First-principles data

crystal  case  functional  remark  result
an O vacancy with added H near the interface of Al2O3 on As-terminated In0.5Ga0.5As(001)  1.0 Å into the amorphous Al2O3 from interface 1, the upper As-terminated (001) face of In0.5Ga0.5As against Al2O3  TASK  one site in one model; the same calculation in HSE06 missed its lab check  transition level above valence band of In0.5Ga0.5As (+1/-1) 0.66 eV
amorphous In-Ga-Zn oxide (In:Ga:Zn = 1:2:1)  Ga atom (bonded to 5 O; 2.56 Å from the defect) at interstitial H (charge +1; as a hydroxyl; nearest metals Zn at 2.3 Å, In at 2.4 Å, Ga at 2.6 Å, In at 2.6 Å and Ga at 2.8 Å)  r2SCAN  such values missed their lab check; a learned potential made the glass  quadrupole coupling C_Q of ⁷¹Ga -27.5 MHz; field-gradient asymmetry η 0.36